crystal	system	functional	remark	passivation reaction energy (negative if exothermic) exchanging atoms with rhombohedral Sb and Si (Fermi level at mid-gap of Si0.5Ge0.5) [eV]
a Si dangling bond (backed by one Ge, one O and one Si) with Sb in place of the Si near the interface of SiO2 on Si0.5Ge0.5(001) strained to Si	0.7 Å into the Si0.5Ge0.5 from interface 2	HISS	one site in one model; not checked against measurements	0.37